Simulation summary

Compound  Space group  System  Method  Remark  Surface energy [J/m2]  experimental value
InGaN2  I-42d  (110) surface, 3.4 Å film  GGA-PBE  -  1.15  -
ScGaO3 (scandium gallium oxide)  R-3, #148  (11-20) slab, film thickness 10.4 Å  SevenNet-l3i5 (machine-learned potential)  -  1.19  -
rutile titanium(IV) oxide  P4_2/mnm, #136  (110) slab, film thickness 12.9 Å  LDA  -  0.76  TiO2 (rutile, P42/mnm): mean surface energy = 2.2 J/m² (anhydrous surface)
Mg4ZnO5 (magnesium zinc oxide)  C2/m, #12  (100) slab, film thickness 17.2 Å  GGA-PBEsol  -  3.09  -
Mg3ZnS4 (magnesium zinc sulfide)  R-3m, #166  (11-20) slab, film thickness 5.5 Å  GGA-PBEsol  -  1.07  -
Ti2N2O  Cmc2_1, #36  (110) slab, film thickness 20.5 Å  GGA-PBEsol  -  1.21  -
intermetallic W2Mo  I4/mmm, #139  (001) slab, film thickness 14.2 Å  PET-OMat-S (machine-learned potential)  -  3.90  -
Ga2CO  P3m1, #156  (11-20) slab, film thickness 5.0 Å  GGA-PBE  -  1.18  -
In4AlN2Sb3  R3m  (11-20) surface, 8.3 Å film  GGA-PBE  -  0.12  -
Pb4S2SeTe  R3m, #160  (11-20) slab, film thickness 6.6 Å  r²SCAN  doubtful: it includes the strain energy of another functional's geometry  0.45  -
VNbCN  P3m1, #156  (11-20) slab, film thickness 5.8 Å  SevenNet-0 (machine-learned potential)  -  2.04  -
titanium monosulphide (TiS)  P-6m2, #187  (11-20) slab, film thickness 6.4 Å  GGA-PBE  doubtful: it includes the strain energy of another functional's geometry  1.68  -
ZrPtSi (zirconium platinum silicide)  F-43m, #216  (110) slab, film thickness 6.4 Å  LDA  doubtful: it includes the strain energy of another functional's geometry  2.28  -
L10 TiGa  -  (110) slab, film thickness 21.6 Å  revPBE  doubtful: it includes the strain energy of another functional's geometry  1.26  -
zinc-blende indium monophosphide  -  (110) slab, film thickness 22.8 Å  r²SCAN  -  0.72  surface energy = 0.86 J/m² (single crystal, (110) face, indentation bend fracture)
HfSnO4 (hafnium tin oxide)  I4_1/amd, #141  (101) slab, film thickness 9.7 Å  vdW-DF-cx  doubtful: it includes the strain energy of another functional's geometry  1.20  -
orthorhombic tridymite (silicon(IV) oxide)  C222_1, #20  (110) slab, film thickness 13.2 Å  PBE+D3  -  1.88  SiO2 (amorphous): mean surface energy = 0.259 J/m² (296 K, surface enthalpy, dried precipitated silica gel, heat of solution calorimetry)
Li3Ga2AlO6  C2/m  (010) surface, 8.6 Å film  GGA-PBEsol  -  1.71  -
intermetallic TiTa  Cmmm, #65  (100) slab, film thickness 8.1 Å  GGA-PBE  doubtful: it includes the strain energy of another functional's geometry  1.98  -
TiNiSi2  Pmn21  (100) surface, 7.6 Å film  PET-OMat-S (machine-learned potential)  -  1.40  -
rock-salt barium monosulfide  -  (110) slab, film thickness 6.7 Å  GGA-PBE  -  0.75  -
hafnium(IV) oxide (HfO2)  P4_2/nmc, #137  (100) slab, film thickness 5.3 Å  GGA-PBEsol  -  1.91  -
intermetallic PtCuAl4  I422, #97  (100) slab, film thickness 6.0 Å  LDA  -  1.60  -
Sr2TiSnO6 (strontium titanium tin oxide)  I4/m, #87  (100) slab, film thickness 11.2 Å  SevenNet-0+D3(BJ) (machine-learned potential)  -  1.31  -
SrMg2N2 (strontium magnesium nitride)  P-3m1, #164  (11-20) slab, film thickness 5.5 Å  LDA  doubtful: it includes the strain energy of another functional's geometry  1.62  -
rutile iridium(IV) oxide  -  (001) slab, film thickness 8.0 Å  GGA-PBE  -  2.47  -
Nb3S4 (niobium sulfide)  P6_3/m, #176  (0001) slab, film thickness 5.0 Å  r2SCAN+SOC  doubtful: it includes the strain energy of another functional's geometry  1.10  -
intermetallic ScHfCu2  P4/mmm, #123  (110) slab, film thickness 4.5 Å  GGA-PBEsol  -  1.65  -
C14 Laves phase ZrRu2  -  (10-10) slab, film thickness 4.4 Å  GGA-PBE  doubtful: it includes the strain energy of another functional's geometry  2.52  -
Ga2AlPAs2  P3m1  (11-20) surface, 4.0 Å film  SevenNet-l3i5 (machine-learned potential)  -  0.53  -
Ga2AlP3 (gallium aluminum phosphide)  Imm2, #44  (010) slab, film thickness 5.8 Å  LDA  doubtful: it includes the strain energy of another functional's geometry  1.03  -
dizinc stannate (Zn2SnO4)  Pbam, #55  (010) slab, film thickness 9.7 Å  rigid-ion Morse (force field)  -  0.93  -